First-principles data

Crystal; Space group; System; Functional; Result
CsAu3Se2; P-3m1; biaxially strained by -2.25% in the (10-10) plane, cell otherwise fixed; GW (G0W0@PBE); theoretical band gap Eg 1.70 eV
Ba2SnTiO6; P4/mmm; under uniaxial strain of -0.5% in the [100] direction; DFT-PBEsol; "lattice parameter c 8.108 Å; ρ 6.676 g/cm^3; average nearest-neighbor distance 2.163 Å; shortest bond length from O to its first coordination sphere 1.949 Å; distance from oxygen to the furthest atom in its first coordination sphere 2.105 Å; average lateral strain 0.125 %"
ordered Mg0.5Zn0.5Se; P3m1; P3m1-ordered, unlike-pair fraction 12%; HSE06@PBE; theoretical band gap Eg 2.78 eV
MgY2O4; I4/mmm; -; DFT (r2SCAN); "cell length a 3.762 Å; lattice parameter c 11.77 Å; ρ 5.305 g/cm^3; average nearest-neighbor distance 2.030 Å; shortest bond length from O to its first coordination sphere 1.881 Å; distance from oxygen to the furthest atom in its first coordination sphere 2.154 Å"